Calculated properties

Compound	Space group	Case	Functional	Result
orthorhombic ordered In0.25Ga0.75As	No. 38	biaxial ε_∥ = +3%, (001) plane	GFN1-xTB (tight binding)	total energy per atom referenced to zero strain 9.584 meV/atom; mean in-plane stress σ_∥ (positive = tensile) 2.041 GPa
Si7C	P-43m	+1.8% shear strain between [110] and [001]	Tersoff (force field)	total energy per atom referenced to zero strain 1.343 meV/atom; tangential stress 1.421 GPa